crystal	system	functional	remark	surface density of contacts between the film's O and the electrode's Ru [per nm²]	minimum distance between O in the film and Ru in the electrode [angstrom]	average O–Ru contact length (O in the film, Ru in the electrode) [angstrom]	surface density of contacts between the film's Hf and the electrode's O [per nm²]	minimum distance between Hf in the film and O in the electrode [angstrom]	average Hf–O contact length (Hf in the film, O in the electrode) [angstrom]
short-circuited capacitor of monoclinic P21/c HfO2 (001) between O-terminated RuO2(100) electrodes	8 cation planes thick, clamped to the polar phase's lattice, twofold axis a along the polar phase's long axis, rutile RuO2 strained to fit the film, single domain, at the narrower of its two interfaces	r2SCAN+rVV10	not checked against measurements; an electrode reconstructed; an interface reacted; the film reconstructed here	7.6	1.92	2.00	11.5	2.07	2.30